Simulation summary

Q: What does r²SCAN shifted to the HSE06 gap give for Cd2TeO5 [C2/c]?
A: The refractive index at 589 nm in a direction 48° from the a axis is 2.04, the refractive index at 28° from [001] at a wavelength of 589 nm is 2.06 and the RI at 589 nm (along b) is 2.08.

Q: What does r²SCAN shifted to the HSE06 gap give for ScAlCr2S6 [R3]?
A: The n_⊥c (λ = 589 nm) is 3.67 and the n_c(589 nm) is 3.69.

Task: estimate the r²SCAN+rVV10 shifted to the HSE06 gap result for Na2LiSrBr5 [Cmc21].
Answer: index of refraction along a at a wavelength of 589 nm 1.75, RI at 589 nm (along b) 1.74 and n_c(589 nm) 1.74

Q: What does r²SCAN shifted to the HSE06 gap give for ScRhO3 [Pnma]?
A: The index of refraction along a at a wavelength of 589 nm is 2.84, the RI at 589 nm (along b) is 2.72 and the n_c(589 nm) is 2.77.

Task: estimate the r²SCAN+rVV10 shifted to the HSE06 gap result for Fr2S3 [Cmc21].
Answer: index of refraction along a at a wavelength of 589 nm 2.26, RI at 589 nm (along b) 1.97 and n_c(589 nm) 2.04

Task: estimate the r²SCAN+U+rVV10 shifted to the HSE06 gap result for Mo3SCl7 [Cm].
Answer: RI (λ = 589 nm, ⊥ ab plane) 2.19, refractive index at 589 nm in a direction 12° from the a axis 2.33 and RI at 589 nm (vibration direction 12° from b) 2.34

Task: estimate the r²SCAN+U shifted to the HSE06 gap result for CoMnV4O12 [P1].
Answer: refractive index at 589 nm in a direction 4° from the a axis 2.15, RI at 589 nm (vibration direction 47° from b) 2.35 and refractive index at 46° from [001] at a wavelength of 589 nm 2.38

Q: What does r²SCAN+rVV10 shifted to the HSE06 gap give for NaLiTe [Pnma]?
A: The index of refraction along a at a wavelength of 589 nm is 2.41, the RI at 589 nm (along b) is 2.39 and the n_c(589 nm) is 2.41.

Task: estimate the r²SCAN shifted to the HSE06 gap + SOC result for K2TlI3 [Immm].
Answer: index of refraction along a at a wavelength of 589 nm 2.03, RI at 589 nm (along b) 2.11 and n_c(589 nm) 2.03

Q: What does r²SCAN shifted to the HSE06 gap give for BaSi(PO4)2 [R-3m]?
A: The n_⊥c (λ = 589 nm) is 1.64 and the n_c(589 nm) is 1.62.

Q: What does r²SCAN shifted to the HSE06 gap give for Zn3Ga2Cr12Se24 [I-4m2]?
A: The n_⊥c (λ = 589 nm) is 3.67 and the n_c(589 nm) is 3.70.

Q: What does r²SCAN shifted to the HSE06 gap give for Al2Cr4Se9 [P-3c1]?
A: The n_⊥c (λ = 589 nm) is 3.87 and the n_c(589 nm) is 4.18.

Q: What does r²SCAN+U shifted to the HSE06 gap give for AgCuFeF6 [C2/c]?
A: The refractive index at 589 nm in a direction 40° from the a axis is 1.59, the RI at 589 nm (along b) is 1.70 and the refractive index at 41° from [001] at a wavelength of 589 nm is 1.72.

Q: What does r²SCAN+rVV10 shifted to the HSE06 gap give for YScSe3 [C2]?
A: The refractive index at 589 nm in a direction 26° from the a axis is 3.04, the RI at 589 nm (along b) is 3.07 and the refractive index at 46° from [001] at a wavelength of 589 nm is 3.16.

Q: What does r²SCAN shifted to the HSE06 gap give for Na2Ca3Ta2O9 [R32]?
A: The n_⊥c (λ = 589 nm) is 1.85 and the n_c(589 nm) is 1.90.

Task: estimate the r²SCAN shifted to the HSE06 gap result for Rb2Al2O(OH)6 [Aea2].
Answer: index of refraction along a at a wavelength of 589 nm 1.53, RI at 589 nm (along b) 1.53 and n_c(589 nm) 1.52

Q: What does r²SCAN+rVV10 shifted to the HSE06 gap give for Rb4ZrS4 [P42/nmc]?
A: The n_⊥c (λ = 589 nm) is 1.97 and the n_c(589 nm) is 1.99.

Q: What does r²SCAN+rVV10 shifted to the HSE06 gap give for C10H10F2N2O4 [P21]?
A: The refractive index at 43° from [001] at a wavelength of 589 nm is 1.52, the RI at 589 nm (along b) is 1.70 and the refractive index at 589 nm in a direction 36° from the a axis is 1.82.

Task: estimate the r²SCAN shifted to the HSE06 gap result for LiPuO4 [P21/c].
Answer: refractive index at 589 nm in a direction 7° from the a axis 2.15, RI at 589 nm (along b) 2.23 and n(589 nm) nearly ⊥ ab 2.45

Q: What does r²SCAN+rVV10 shifted to the HSE06 gap give for K2La2USe6 [C2/m]?
A: The RI (λ = 589 nm, ⊥ ab plane) is 2.08, the refractive index at 589 nm in a direction 24° from the a axis is 2.29 and the RI at 589 nm (vibration direction 24° from b) is 2.29.

Task: estimate the r²SCAN+rVV10 shifted to the HSE06 gap result for AgZnCl3 [C2/c].
Answer: RI at 589 nm (along b) 1.87, refractive index at 25° from [001] at a wavelength of 589 nm 1.87 and refractive index at 589 nm in a direction 37° from the a axis 1.89

Q: What does r²SCAN shifted to the HSE06 gap give for CaTiIrO6 [P-31c]?
A: The n_⊥c (λ = 589 nm) is 3.27 and the n_c(589 nm) is 2.61.

Q: What does r²SCAN shifted to the HSE06 gap give for Cu2ZnTeO6 [C2/c]?
A: The RI at 589 nm (along b) is 2.01, the refractive index at 32° from [001] at a wavelength of 589 nm is 2.20 and the refractive index at 589 nm in a direction 47° from the a axis is 2.27.

Q: What does r²SCAN shifted to the HSE06 gap give for Ag2Zn3F8 [C2/m]?
A: The refractive index at 25° from [001] at a wavelength of 589 nm is 1.57, the refractive index at 589 nm in a direction 23° from the a axis is 1.58 and the RI at 589 nm (along b) is 1.60.

Q: What does r²SCAN shifted to the HSE06 gap give for K2Cu3RhF12 [C2]?
A: The n(589 nm) nearly ⊥ ab is 0.49, the RI at 589 nm (along b) is 0.50 and the refractive index at 589 nm in a direction 4° from the a axis is 0.77.

Task: estimate the r²SCAN+rVV10 shifted to the HSE06 gap result for CsBeBr3 [C2/m].
Answer: refractive index at 589 nm in a direction 40° from the a axis 1.76, refractive index at 41° from [001] at a wavelength of 589 nm 1.78 and RI at 589 nm (along b) 1.79

Task: estimate the r²SCAN shifted to the HSE06 gap result for LiGd2OsO6 [P21/c].
Answer: refractive index at 3° from [001] at a wavelength of 589 nm 2.28, n (λ = 589 nm, E nearly ⊥ bc) 2.34 and RI at 589 nm (along b) 2.42

Task: estimate the r²SCAN+rVV10 shifted to the HSE06 gap result for PaS2Br2 [C2/m].
Answer: n(589 nm) nearly ⊥ ab 2.11, refractive index at 589 nm in a direction 10° from the a axis 2.32 and RI at 589 nm (vibration direction 8° from b) 3.71

Task: estimate the r²SCAN shifted to the HSE06 gap result for TlNdAg2S3 [Pnma].
Answer: index of refraction along a at a wavelength of 589 nm 2.98, RI at 589 nm (along b) 3.04 and n_c(589 nm) 2.96

Task: estimate the r²SCAN+U+rVV10 shifted to the HSE06 gap result for V3TeI4Cl3 [Cm].
Answer: RI at 589 nm (along b) 2.25, n (λ = 589 nm, E nearly ⊥ bc) 2.16 and refractive index at 10° from [001] at a wavelength of 589 nm 2.35

Q: What does r²SCAN+rVV10 shifted to the HSE06 gap give for PuBr3Cl [Imma]?
A: The index of refraction along a at a wavelength of 589 nm is 2.16, the RI at 589 nm (along b) is 2.77 and the n_c(589 nm) is 2.02.

Q: What does r²SCAN+rVV10 shifted to the HSE06 gap give for KIn4I5 [I4/m]?
A: The n_⊥c (λ = 589 nm) is 2.85 and the n_c(589 nm) is 3.08.